Calculated properties

With DFT (r2SCAN), we obtain for EuZnAsF in P4/nmm a magnetization M of 0.00 μB per atom. With DFT-PBE, we obtain for Y4Cu3O4Se4 in P-42m a magnetization M of 0.00 μB per atom.